1. subsurface interstitial P under the Al-terminated γ-TiAl(110) surface, indices of the four-atom cell, 1.5 P atoms/nm², most stable site up to 2.15 Å deep: BEEF-vdW on rescaled rev-vdW-DF2 geometries (remark: the same calculation in rev-vdW-DF2 missed its lab check on pure metals) P absorption energy E$_{abs}$ referenced to gas-phase PH$_{3}$ − 3/2 H$_{2}$ (negative values are exothermic) 0.38 eV, ΔE relative to on-surface P 1.78 eV